PBEsol gives an arsenic-on-tin substitution (next to 2 Si and 2 Sn) in Si₄GeSn₃ (P2, #3) (8.33% As doping) a unit cell dimension a of 5.822 Å, a unit cell dimension b of 5.859 Å, a unit-cell parameter c of 5.847 Å, a doped-site bond distance d_avg, averaged over the 4 nearest neighbours of 2.561 Å and a relative change in mean atomic volume of -1.403 %.
PBE gives Co₂Ni₄P₃ (Amm2, #38) (remark: doubtful: the cell and its end members may not have kept one structure) a ΔE_mix vs. P-62m Ni₂P and P-62m Co₂P of -19.23 meV atom⁻¹.